slab of hexagonal wurtzite Al₀.₇₅Sc₀.₂₅N(0001) in contact on both sides with the Ti-terminated surface of short-circuited TiB₂(0001) electrodes, 8 cation monolayers, alloy ordered with zigzag chains of the minor cation, misfit taken up by straining the AlB₂-type TiB₂, atomically abrupt interfaces, no domain walls by RPBE on r2SCAN+rVV10 geometries (remark: the same calculation in r2SCAN+rVV10 missed its lab check; the electrode is strained by up to 6.8%; includes any change in the interface's bonding) -> electron barrier with polarization pointing away from the electrode minus that with it pointing toward the electrode -0.41 eV
zero-bias junction of w-AlN(0001) with O-terminated IrO₂(100) on both sides, 8-cation-layer single-domain film, rutile-type IrO₂ coherently strained to it by PBEsol with a finer k-mesh on r2SCAN+rVV10 geometries (remark: the same calculation in r2SCAN+rVV10 missed its lab check; an electrode reconstructed; an interface reacted; includes any change in the interface's bonding) -> electron barrier with polarization pointing away from the electrode minus that with it pointing toward the electrode 0.23 eV
(0001)-oriented WZ AlN between two shorted SrNbO₃(001) electrodes terminated by NbO₂ planes, 8-cation-layer film, SrNbO₃ (cubic perovskite) strained to the film lattice, abrupt monodomain model by PBEsol with a finer k-mesh on r2SCAN+rVV10 geometries (remark: the same calculation in r2SCAN+rVV10 missed its lab check; the electrode is strained by up to 5.7%; an electrode reconstructed; includes any change in the interface's bonding) -> electron barrier with polarization pointing away from the electrode minus that with it pointing toward the electrode 0.37 eV
short-circuited Fe(001)/BaTiO₃(001)/Fe(001) capacitor with a tetragonal P4mm film, ferroelectric thickness 17 cation layers, BaO terminal planes, bcc iron contacts strained to match the film, ideally abrupt interfaces, one domain by PBEsol with a finer k-mesh on r2SCAN+rVV10 geometries (remark: the same calculation in r2SCAN+rVV10 missed its lab check; sensitive to the k-mesh; carriers spilled into the film in r2SCAN+rVV10, so barriers and fields reflect a pinned band edge, not the interface; includes any change in the interface's bonding) -> electron barrier with polarization pointing away from the electrode minus that with it pointing toward the electrode 0.07 eV
a shorted capacitor of tetragonal (P4mm) PbTiO3 (001) between Rh-ended RhAl(001) electrodes, 17 cation planes thick, ending in PbO, CsCl-type RhAl strained to fit the film, abrupt single-domain model by LDA on r2SCAN+rVV10 geometries (remark: the same calculation in r2SCAN+rVV10 missed its lab check; the electrode is strained by up to 7.8%; includes any change in the interface's bonding) -> electron barrier with polarization pointing away from the electrode minus that with it pointing toward the electrode 0.31 eV
a shorted capacitor of polar (Pca21) Hf0.5Zr0.5O2 (001) between NbN(110) electrodes, 8 cation planes thick, ordered alloy, rock-salt NbN strained to fit the film, abrupt single-domain model, polarization counted from cubic fluorite by TASK on r2SCAN+rVV10 geometries (remark: the same calculation in r2SCAN+rVV10 missed its lab check; includes any change in the interface's bonding) -> electron barrier with polarization pointing away from the electrode minus that with it pointing toward the electrode 1.47 eV
slab of Pca2_1 Hf₀.₅Zr₀.₅O₂(001) in contact on both sides with the Si face of short-circuited CoSi₂(001) electrodes, 8 cation planes thick, ordered alloy, fluorite-type CoSi2 strained to fit the film, abrupt single-domain model, polarization counted from cubic fluorite, with 1 O removed for each outermost cation at its top interface, at the bottom electrode by PBEsol on r2SCAN+rVV10 geometries (remark: the same calculation in r2SCAN+rVV10 missed its lab check; the electrode is strained by up to 5.1%; includes any change in the interface's bonding) -> electron barrier with polarization pointing away from the electrode minus that with it pointing toward the electrode -0.22 eV
zero-bias junction of w-GaN(0001) with Si-terminated CoSi₂(111) on both sides, 8 cation layers in the film, CoSi₂ (CaF2 prototype) strained to the film's in-plane lattice, sharp-interface monodomain model by RPBE on r2SCAN+rVV10 geometries (remark: the same calculation in r2SCAN+rVV10 missed its lab check; an electrode reconstructed; a band edge is near the Fermi level in r2SCAN+rVV10, so carriers may spill into the film; includes any change in the interface's bonding) -> electron barrier with polarization pointing away from the electrode minus that with it pointing toward the electrode -0.84 eV
short-circuited Pt(001)/BaTiO₃(001)/Pt(001) capacitor with a tetragonal P4mm film, 13 cation planes thick, ending in BaO, fcc Pt strained to fit the film, abrupt single-domain model by LDA on r2SCAN+rVV10 geometries (remark: the same calculation in r2SCAN+rVV10 missed its lab check; includes any change in the interface's bonding) -> electron barrier with polarization pointing away from the electrode minus that with it pointing toward the electrode -0.34 eV
ferroelectric t-BaTiO₃(001) (space group P4mm) between O-terminated RuO₂(110) electrodes in short circuit, 11 cation planes thick, ending in BaO, rutile RuO2 strained to fit the film, single domain by TASK on r2SCAN+rVV10 geometries (remark: the same calculation in r2SCAN+rVV10 missed its lab check; an interface reacted; sensitive to spin; includes any change in the interface's bonding) -> electron barrier with polarization pointing away from the electrode minus that with it pointing toward the electrode 0.11 eV
SrRuO₃/t-BaTiO₃ (P4mm)/SrRuO₃ (001) junction with RuO₂-terminated electrodes at zero bias (short circuit), thickness 17 cation planes, terminated by BaO, SrRuO₃ in the cubic perovskite structure strained to match the ferroelectric, abrupt junctions, single-domain state by PBEsol with a finer k-mesh on r2SCAN+rVV10 geometries (remark: the same calculation in r2SCAN+rVV10 missed its lab check; sensitive to spin; a band edge may be pinned at the Fermi level; includes any change in the interface's bonding) -> electron barrier with polarization pointing away from the electrode minus that with it pointing toward the electrode 0.68 eV
orthorhombic (Pca2_1) Hf₀.₅Zr₀.₅O₂(111) ferroelectric capacitor with Co(0001) electrodes at zero bias, 6-cation-layer ordered-alloy film, hcp Co coherently strained to it, single domain, atomically abrupt interfaces, cubic fluorite as the polarization reference by PBEsol on r2SCAN+rVV10 geometries (remark: the same calculation in r2SCAN+rVV10 missed its lab check; includes any change in the interface's bonding) -> electron barrier with polarization pointing away from the electrode minus that with it pointing toward the electrode 0.01 eV